DFT results

the SnBr3 + Br⁺ + 2e⁻ channel in the electron ionization of gas-phase SnBr4 was studied in ωB97M-V//ωB97X-D3(BJ) (remark: not checked against measurements), where its thermochemical threshold energy at 0 K equals 14.59 eV.
the gas-phase dissociative ionization e⁻ + Al(EtCp)Me → Al(EtCp) + CH3⁺ + 2 e⁻ was studied in B2GP-PLYP-D3(BJ)//ωB97X-D3(BJ) (remark: not checked against measurements), where its thermochemical threshold energy at 0 K equals 10.79 eV.
Within r²SCAN-D4//ωB97X-D3(BJ), the gas-phase dissociative electron attachment e⁻ + CuCp(NMe3) → Cu(NMe3)⁻ (as loosely held pieces) + Cp (remark: not checked against measurements) is found to have a thermochemical threshold energy at 0 K of 2.59 eV.
Within r²SCAN-D4//ωB97X-D3(BJ), the Rh(OH)⁻ + O dissociation channel of electron attachment to an isolated RhO(OH) molecule (remark: not checked against measurements; a ground state's spin is unsure) is found to have a thermochemical threshold energy at 0 K of 3.51 eV.
Within PBE0-D3(BJ)//ωB97X-D3(BJ), the gas-phase ion-pair formation e⁻ + ZrCl2(OEt) → ZrCl2⁻ + OEt⁺ (rearranged) + e⁻ (remark: not checked against measurements) is found to have a thermochemical threshold energy at 0 K of 10.21 eV.
the gas-phase ion-pair formation e⁻ + SiMe(NH2) → Si(NH2)⁺ + CH3⁻ + e⁻ was studied in PBE0-D3(BJ)//ωB97X-D3(BJ) (remark: not checked against measurements), where its thermochemical threshold energy at 0 K equals 10.05 eV.
the gas-phase dissociative ionization e⁻ + CMe4 → CH2tBu + H⁺ + 2 e⁻ (parent molecule: neopentane) was studied in B2GP-PLYP-D3(BJ)//ωB97X-D3(BJ) (remark: this method's mean absolute error is over its lab check's limit), where its thermochemical threshold energy at 0 K equals 17.83 eV.
the gas-phase dissociative ionization e⁻ + SnCl3(dmae) → SnCl3 + dmae⁺ (rearranged) + 2 e⁻ (dmae: 2-dimethylaminoethoxo) was studied in ωB97M-V//ωB97X-D3(BJ) (remark: not checked against measurements), where its thermochemical threshold energy at 0 K equals 8.57 eV.
Within ωB97M-V//ωB97X-D3(BJ), e + PFCl → F + PCl+ + 2e (dissociative ionization, gas phase) (remark: not checked against measurements) is found to have a thermochemical threshold energy at 0 K of 13.96 eV.
the gas-phase dissociative ionization e⁻ + SiMe(NHMe) → Si(NHMe)⁺ + CH3 + 2 e⁻ was studied in r²SCAN-D4//ωB97X-D3(BJ) (remark: not checked against measurements), where its thermochemical threshold energy at 0 K equals 9.68 eV.
Within PBE0-D3(BJ)//ωB97X-D3(BJ), neutral loss of SH on electron ionization of gaseous SbH2(SH) (products: SbH2⁺ + SH + 2 e⁻) (remark: not checked against measurements) is found to have a thermochemical threshold energy at 0 K of 11.26 eV.
electron-impact ion-pair formation from gas-phase HfCl(NH3) giving Hf(NH3)⁺ and Cl⁻ was studied in r²SCAN-D4//ωB97X-D3(BJ) (remark: not checked against measurements), where its thermochemical threshold energy at 0 K equals 7.29 eV.
e + OsBr4 → Br + OsBr3+ + 2e (dissociative ionization, gas phase) was studied in PBE0-D3(BJ)//ωB97X-D3(BJ) (remark: not checked against measurements; a ground state's spin is unsure), where its thermochemical threshold energy at 0 K equals 11.01 eV.
Within PBE0-D3(BJ)//ωB97X-D3(BJ), the gas-phase dissociative ionization e⁻ + Si(OMe)3(OCH2CF3) → Si(OMe)3⁺ + OCH2CF3 + 2 e⁻ (remark: not checked against measurements) is found to have a thermochemical threshold energy at 0 K of 11.29 eV.
Within r²SCAN-D4//ωB97X-D3(BJ), the gas-phase dissociative ionization e⁻ + NiHCl → NiCl + H⁺ + 2 e⁻ (remark: not checked against measurements) is found to have a thermochemical threshold energy at 0 K of 16.31 eV.
the gas-phase ion-pair formation e⁻ + SiBrI3 → SiI3⁺ + Br⁻ + e⁻ was studied in r²SCAN-D4//ωB97X-D3(BJ) (remark: not checked against measurements), where its thermochemical threshold energy at 0 K equals 7.44 eV.